First-principles data

cluster of 3 molybdenum atoms on the otherwise adsorbate-free (110) face of rutile TiO$_{2}$, lowest form found, unreacted with the surface / rev-vdW-DF2 (remark: the same calculation in r2SCAN+rVV10 missed its lab check; depends on the slab's thickness) / cluster binding energy per atom vs. separated adatoms on the surface (positive = bound): 1.28 eV / reaction energy for cluster(N) → cluster(N−1) + isolated adatom, all adsorbed: 2.01 eV / energy per atom relative to the bulk metal: 2.44 eV / average energy per atom needed to remove all atoms of the cluster from the surface to vacuum as free atoms: 4.32 eV
a 6-atom Cu cluster on 4H-SiC(0001), with one H on each top Si atom, lowest form found, unreacted with the surface / r²SCAN+rVV10 (remark: this method missed its lab check; rests on an intact structure that is metastable against reacting with the surface) / cluster binding energy per atom vs. separated adatoms on the surface (positive = bound): 1.60 eV / reaction energy for cluster(N) → cluster(N−1) + isolated adatom, all adsorbed: 2.36 eV / energy per atom relative to the bulk metal: 1.79 eV / average energy per atom needed to remove all atoms of the cluster from the surface to vacuum as free atoms: 2.35 eV / splitting energy into 4-atom + 2-atom adsorbed clusters: 2.49 eV / splitting energy into 3-atom + 3-atom adsorbed clusters: 2.70 eV
cluster of 5 Zn atoms on Ru(0001), lowest form found, unreacted with the surface / r²SCAN+rVV10 (remark: this method missed its lab check; a larger cell may hold a lower, longer shape; the program warned about an electronic state) / cluster binding energy per atom vs. separated adatoms on the surface (positive = bound): 0.12 eV / reaction energy for cluster(N) → cluster(N−1) + isolated adatom, all adsorbed: 0.31 eV
6-atom Ag cluster on clean Si(100), p(2×2) asymmetric-dimer reconstruction, lowest form found, unreacted with the surface / r²SCAN+rVV10 (remark: this method missed its lab check; may include a change of the surface itself) / cluster binding energy per atom vs. separated adatoms on the surface (positive = bound): 0.21 eV / reaction energy for cluster(N) → cluster(N−1) + isolated adatom, all adsorbed: 0.35 eV
2-atom W cluster on bare Ta-terminated θ-TaN(0001), lowest form found, unreacted with the surface / r²SCAN+rVV10 (remark: this method missed its lab check; the program warned about an electronic state; the slab's magnetism may be an artefact) / cluster binding energy per atom vs. separated adatoms on the surface (positive = bound): 0.42 eV / reaction energy for cluster(N) → cluster(N−1) + isolated adatom, all adsorbed: 0.85 eV / energy per atom relative to the bulk metal: 1.45 eV / average energy per atom needed to remove all atoms of the cluster from the surface to vacuum as free atoms: 6.91 eV
W5 adsorbed on CH$_{3}$-terminated α-cristobalite SiO$_{2}$(101) (4.9 Si-CH$_{3}$/nm²), lowest form found, unreacted with the surface / rev-vdW-DF2 (remark: the same calculation in r2SCAN+rVV10 missed its lab check; rests on an intact structure that is metastable against reacting with the surface) / cluster binding energy per atom vs. separated adatoms on the surface (positive = bound): 4.53 eV / reaction energy for cluster(N) → cluster(N−1) + isolated adatom, all adsorbed: 6.31 eV / splitting energy into 3-atom + 2-atom adsorbed clusters: 6.79 eV
adsorbed tin cluster of 3 atoms on single-layer MoS$_{2}$, lowest form found, unreacted with the surface / DFT-PBEsol (remark: the same calculation in r2SCAN+rVV10 missed its lab check) / cluster binding energy per atom vs. separated adatoms on the surface (positive = bound): 1.27 eV / reaction energy for cluster(N) → cluster(N−1) + isolated adatom, all adsorbed: 1.97 eV
Ag_4 on TiN(111):F, with F in all sites of the next N layer, lowest form found, unreacted with the surface / DFT-PBEsol (remark: the same calculation in r2SCAN+rVV10 missed its lab check; a larger cell may hold a lower, longer shape; a cluster changed between flat and heaped in this method; an idealized termination; the flat form isn't level) / cluster binding energy per atom vs. separated adatoms on the surface (positive = bound): 1.34 eV / reaction energy for cluster(N) → cluster(N−1) + isolated adatom, all adsorbed: 2.04 eV / energy per atom relative to the bulk metal: 1.70 eV / average energy per atom needed to remove all atoms of the cluster from the surface to vacuum as free atoms: 1.39 eV / splitting energy into 2-atom + 2-atom adsorbed clusters: 1.43 eV
6-atom Rh cluster on the hydroxylated α-Al$_{2}$O$_{3}$(0001) surface (bridging OH density 15.3 nm⁻²), lowest form found, unreacted with the surface / DFT-PBEsol (remark: the same calculation in r2SCAN+rVV10 missed its lab check) / cluster binding energy per atom vs. separated adatoms on the surface (positive = bound): 2.44 eV / reaction energy for cluster(N) → cluster(N−1) + isolated adatom, all adsorbed: 3.01 eV / energy per atom relative to the bulk metal: 2.69 eV / average energy per atom needed to remove all atoms of the cluster from the surface to vacuum as free atoms: 3.98 eV / splitting energy into 4-atom + 2-atom adsorbed clusters: 4.54 eV / splitting energy into 3-atom + 3-atom adsorbed clusters: 4.63 eV
4-atom Ni cluster on bare β-Si$_{3}$N$_{4}$(0001), lowest form found, unreacted with the surface / rev-vdW-DF2 (remark: the same calculation in r2SCAN+rVV10 missed its lab check; the surface is metastable, as it has a lower form) / cluster binding energy per atom vs. separated adatoms on the surface (positive = bound): 0.05 eV / reaction energy for cluster(N) → cluster(N−1) + isolated adatom, all adsorbed: 0.06 eV / energy per atom relative to the bulk metal: 0.29 eV / splitting energy into 2-atom + 2-atom adsorbed clusters: 0.05 eV
adsorbed manganese cluster of 6 atoms on single-layer WS$_{2}$, lowest form found, unreacted with the surface / DFT-PBEsol (remark: the same calculation in r2SCAN+rVV10 missed its lab check) / cluster binding energy per atom vs. separated adatoms on the surface (positive = bound): 1.43 eV / reaction energy for cluster(N) → cluster(N−1) + isolated adatom, all adsorbed: 2.17 eV / average energy per atom needed to remove all atoms of the cluster from the surface to vacuum as free atoms: 2.46 eV / splitting energy into 3-atom + 3-atom adsorbed clusters: 2.59 eV
2-atom Ir cluster on hydroxylated monoclinic HfO2(-111), with 2.3 terminal OH and 2.3 bridging OH per nm², lowest form found, including any reaction with the surface / r²SCAN+rVV10 (remark: this method missed its lab check; it reacts with the surface, and a lower structure may well be missing) / cluster binding energy per atom vs. separated adatoms on the surface (positive = bound): 0.56 eV / energy per atom relative to the bulk metal: 3.46 eV / average energy per atom needed to remove all atoms of the cluster from the surface to vacuum as free atoms: 4.12 eV
3-atom Rh cluster on the bare GaAs(110) surface, lowest form found, including any reaction with the surface / r²SCAN+rVV10 (remark: this method missed its lab check; an atom lies within the surface; it reacts with the surface, and a lower structure may well be missing; the program warned about an electronic state) / cluster binding energy per atom vs. separated adatoms on the surface (positive = bound): 0.55 eV / energy per atom relative to the bulk metal: 0.73 eV / average energy per atom needed to remove all atoms of the cluster from the surface to vacuum as free atoms: 5.05 eV
5-atom Ru cluster on the bare MgO(100) surface, lowest form found, unreacted with the surface / rev-vdW-DF2 (remark: the same calculation in r2SCAN+rVV10 missed its lab check) / cluster binding energy per atom vs. separated adatoms on the surface (positive = bound): 2.75 eV / reaction energy for cluster(N) → cluster(N−1) + isolated adatom, all adsorbed: 4.02 eV / energy per atom relative to the bulk metal: 2.97 eV / average energy per atom needed to remove all atoms of the cluster from the surface to vacuum as free atoms: 4.19 eV / splitting energy into 3-atom + 2-atom adsorbed clusters: 4.88 eV
a 3-atom Ti cluster on bare AlN(10-10), lowest form found, unreacted with the surface / DFT-PBEsol (remark: the same calculation in r2SCAN+rVV10 missed its lab check; its magnetic state differs between methods; the flat form isn't level) / cluster binding energy per atom vs. separated adatoms on the surface (positive = bound): 0.48 eV / energy per atom relative to the bulk metal: 0.99 eV / average energy per atom needed to remove all atoms of the cluster from the surface to vacuum as free atoms: 4.84 eV
a 3-atom W cluster on Ge(100)-(2×1), with one H on each dimer atom, lowest form found, including any reaction with the surface / r²SCAN+rVV10 (remark: this method missed its lab check; may include a change of the surface itself; it reacts with the surface, and a lower structure may well be missing) / cluster binding energy per atom vs. separated adatoms on the surface (positive = bound): 1.66 eV / energy per atom relative to the bulk metal: 2.40 eV / average energy per atom needed to remove all atoms of the cluster from the surface to vacuum as free atoms: 5.95 eV
cluster of 6 Ni atoms on Ta(110), lowest form found, unreacted with the surface / RPBE (remark: the same calculation in r2SCAN+rVV10 missed its lab check) / cluster binding energy per atom vs. separated adatoms on the surface (positive = bound): 0.02 eV / reaction energy for cluster(N) → cluster(N−1) + isolated adatom, all adsorbed: -0.09 eV / energy per atom relative to the bulk metal: -0.43 eV / average energy per atom needed to remove all atoms of the cluster from the surface to vacuum as free atoms: 4.56 eV / splitting energy into 4-atom + 2-atom adsorbed clusters: -0.06 eV / splitting energy into 3-atom + 3-atom adsorbed clusters: -0.07 eV
a 6-atom Au cluster on bare GaN(10-10), lowest form found, unreacted with the surface / HSE06+D3(BJ)//r²SCAN+rVV10 (remark: the same calculation in r2SCAN+rVV10 missed its lab check; a larger cell may hold a lower, longer shape) / cluster binding energy per atom vs. separated adatoms on the surface (positive = bound): 0.84 eV / average energy per atom needed to remove all atoms of the cluster from the surface to vacuum as free atoms: 2.84 eV / splitting energy into 4-atom + 2-atom adsorbed clusters: 0.73 eV
cluster of 5 Ni atoms on Mo(110), lowest form found, unreacted with the surface / r²SCAN+rVV10 (remark: this method missed its lab check) / cluster binding energy per atom vs. separated adatoms on the surface (positive = bound): 0.27 eV / reaction energy for cluster(N) → cluster(N−1) + isolated adatom, all adsorbed: 0.35 eV / energy per atom relative to the bulk metal: 0.10 eV / average energy per atom needed to remove all atoms of the cluster from the surface to vacuum as free atoms: 4.75 eV / splitting energy into 3-atom + 2-atom adsorbed clusters: 0.42 eV
4-atom tantalum cluster supported on monolayer HfS$_{2}$ in the 1T phase, lowest form found, unreacted with the surface / r²SCAN+rVV10 (remark: this method missed its lab check; rests on an intact structure that is metastable against reacting with the surface) / cluster binding energy per atom vs. separated adatoms on the surface (positive = bound): 0.45 eV / energy per atom relative to the bulk metal: 2.67 eV / average energy per atom needed to remove all atoms of the cluster from the surface to vacuum as free atoms: 5.63 eV / splitting energy into 2-atom + 2-atom adsorbed clusters: 3.36 eV
Rh_6 cluster on the bare WC(0001) surface with W as the outermost layer, lowest form found, unreacted with the surface / RPBE (remark: the same calculation in r2SCAN+rVV10 missed its lab check; a larger cell may hold a lower, longer shape) / cluster binding energy per atom vs. separated adatoms on the surface (positive = bound): 0.18 eV / reaction energy for cluster(N) → cluster(N−1) + isolated adatom, all adsorbed: 0.19 eV / energy per atom relative to the bulk metal: -0.53 eV / average energy per atom needed to remove all atoms of the cluster from the surface to vacuum as free atoms: 5.52 eV / splitting energy into 4-atom + 2-atom adsorbed clusters: 0.39 eV / splitting energy into 3-atom + 3-atom adsorbed clusters: 0.23 eV
cluster of 5 Ir atoms on Cu(111), lowest form found, unreacted with the surface / r²SCAN+rVV10 (remark: this method missed its lab check; a larger cell may hold a lower, longer shape; the program warned about an electronic state) / cluster binding energy per atom vs. separated adatoms on the surface (positive = bound): 1.59 eV / reaction energy for cluster(N) → cluster(N−1) + isolated adatom, all adsorbed: 1.88 eV / energy per atom relative to the bulk metal: 1.79 eV / average energy per atom needed to remove all atoms of the cluster from the surface to vacuum as free atoms: 5.78 eV / splitting energy into 3-atom + 2-atom adsorbed clusters: 2.77 eV
4-atom Co cluster on the bare TaC(100) surface, lowest form found, unreacted with the surface / r²SCAN+rVV10 (remark: this method missed its lab check) / cluster binding energy per atom vs. separated adatoms on the surface (positive = bound): 0.92 eV / reaction energy for cluster(N) → cluster(N−1) + isolated adatom, all adsorbed: 1.39 eV / average energy per atom needed to remove all atoms of the cluster from the surface to vacuum as free atoms: 3.90 eV / splitting energy into 2-atom + 2-atom adsorbed clusters: 1.20 eV
4-atom Co cluster on bare β-Mo$_{2}$N(001), lowest form found, unreacted with the surface / RPBE (remark: the same calculation in r2SCAN+rVV10 missed its lab check; rests on an intact structure that is metastable against reacting with the surface) / cluster binding energy per atom vs. separated adatoms on the surface (positive = bound): 0.29 eV / reaction energy for cluster(N) → cluster(N−1) + isolated adatom, all adsorbed: 0.59 eV / energy per atom relative to the bulk metal: 0.87 eV / average energy per atom needed to remove all atoms of the cluster from the surface to vacuum as free atoms: 3.48 eV / splitting energy into 2-atom + 2-atom adsorbed clusters: 1.20 eV